First-principles data

* CH3-terminated amorphous SiO2 (4.1 Si-CH3 nm⁻²), C atom (in C4H8O; bonded to 2 H and 2 C; one of 2 alike) of reacted butanal (turned into C5H11O (with CH3 from the slab, on Si)), coverage = 0.69/nm2: r2SCAN ΔSCF on r2SCAN+rVV10 geometries (remark: not checked against measurements; one small patch, and a learned potential made the glass; other products may be lower) core-level C 1s binding-energy shift (relative to C bonded to 2 H and 2 C in gaseous butanal, 1.50 and 1.52 Å from its heavy neighbours) -1.74 eV, initial-state part of the C 1s shift (relative to C bonded to 2 H and 2 C in gaseous butanal, 1.50 and 1.52 Å from its heavy neighbours) -0.86 eV, final-state (screening) part of the C 1s shift (relative to C bonded to 2 H and 2 C in gaseous butanal, 1.50 and 1.52 Å from its heavy neighbours) -0.88 eV
* rutile titanium dioxide, complex of H at an interstitial site and a missing Ti atom (H_i–v_Ti), charge -3, atom: O with 1 H at 0.98 Å and 2 Ti at 1.97 to 2.01 Å, 1.0 Å from the defect: HSE06 ΔSCF on r2SCAN geometries (remark: such values missed their lab check) binding-energy shift of the O 1s photoemission peak from its position in the defect-free material 1.06 eV
* pristine Mo(110), surface Mo atom (bonded to 10 Mo, and to Cl and Al of the adsorbate; 0.1 Å above the adsorbate-free surface's top heavy atom) beside intact adsorbed AlCl3, coverage = 0.89/nm2: r2SCAN ΔSCF on r2SCAN+rVV10 geometries (remark: its lab check passed, but had no case like this; at best metastable, as a reacted form is lower) Fermi-referenced Mo 3d5/2 XPS binding energy calibrated to a single measured peak 227.89 eV, Mo 3d5/2 CLS relative to the substrate component 0.00 eV, Mo 3d5/2 CLS in the initial-state approximation, relative to the substrate peak 0.14 eV, Mo 3d5/2 core-level shift from the substrate line (final-state part only) -0.14 eV
* β-Si3N4(0001) with 6.0 NH2/nm² and 6.0 NH/nm², band of the antisymmetric N-H stretch of weakly hydrogen-bonded NH2 bonded to Si (4 modes per cell) at the reacting site after the step N-H* + MoF6 → N-MoF5* + HF, cell covering 1.5 square nanometres: rev-vdW-DF2 (remark: not checked against measurements; the product may have lower forms) infrared intensity I_⊥ (per cell, field perpendicular to the surface plane) 13 km/mol